DFT results

Calculations on La₃CoSi₂ in Pnma with r2SCAN yield a mean Bader charge (La) of 1.27 e, a mean Bader charge (Co) of -0.72 e and a mean Bader charge (Si) of -1.54 e. Calculations on Zr₂Co₃Ge₂ in R3m with r2SCAN yield a mean Bader charge (Zr) of 1.51 e, a mean Bader charge (Co) of -0.61 e and a mean Bader charge (Ge) of -0.60 e. With r2SCAN, we obtain for LaRh2Al2 in P4/nmm a mean Bader charge (La) of 1.57 e, a mean Bader charge (Rh) of -2.37 e and a mean Bader charge (Al) of 1.58 e. With r2SCAN, we obtain for La₄PtAg₃ in P4/mmm a mean Bader charge (La) of 1.37 e, a mean Bader charge (Pt) of -1.73 e and a mean Bader charge (Ag) of -1.25 e.